When In₂AuSn₂ (P3m1, trigonal) is calculated with HSE, the calculated electronic band gap is 0.0 eV.
When Nb₃Ru (Fm-3m, cubic) is calculated with MACE-MPA-0 (machine-learned potential), the average volume per atom is 17 Å³ per atom.
When SrSn5Te6 (C2/m) is calculated with r²SCAN+rVV10+SOC, the calculated direct gap Eg,dir is 0.365 eV.
Experiment gives PbO2 (β, P42/mnm) an optical gap of 1.7 eV. We ran revM11 on pyrite-type lead dioxide and found that its calculated electronic band gap is 4.1 eV.
We ran GGA-PBEsol on MgYPt₂ (Fm-3m, cubic) and found that its c44 is 36.25 GPa, its isotropic Poisson ratio (VRH) is 0.410, its polycrystalline longitudinal sound velocity is 3.653 km s⁻¹, its vt (polycrystal) is 1.424 km s⁻¹ and its elastic Debye temperature θD is 182.4 K.
When Be₂CdZn₂S₅ (R3m, rhombohedral) ((11-20) plane strained biaxially by +3%) is calculated with M06-SX, the calculated electronic band gap is 3.0 eV.
We ran r²SCAN on ordered Ba₁.₂₅Sr₀.₇₅Au (Cm, monoclinic) (remark: doubtful) and found that its enthalpy of mixing ΔH_mix from the P-3m1 end members Ba₂Au and Sr₂Au is 3.555 meV atom⁻¹.
We ran r²SCAN on rhombohedral Al4C3 (R-3m) (+1% uniaxial strain along [11-20]) and found that its calculated direct gap Eg,dir is 2.361 eV.